DFT results

We ran HSE06 on a Ge–Ge defect pair (Ge_Al–Ge_Al) in 2H-aluminium nitride (charge -1, spin 1/2, about Cs symmetry, nucleus: Al with 4 N at 1.85 to 1.89 Å, 5.0 Å from the atom with the most spin) (remark: this charge is never the stable one) and found that its ²⁷Al quadrupolar coupling constant is 1.46 MHz, its quadrupole asymmetry parameter is 0.80, its Voronoi spin population of the atom is 0.003 electrons, its local s-channel spin population (PAW-sphere projection) is 0.001 electrons and its p-projected spin magnetization within the atom's PAW sphere is 0.001 electrons. When a C–Ca defect pair (C_O–Ca_Al) in alpha-aluminium oxide (No. 167) (charge 0, spin 1/2, about C1 symmetry, nucleus: Al with 6 O at 1.84 to 2.02 Å, 2.56 Å from the atom with the most spin) is calculated with PBEsol on HSE06 geometries (remark: this charge is never the stable one), the ²⁷Al quadrupolar coupling constant is 1.90 MHz and the Voronoi spin population of the atom is 0.006 electrons.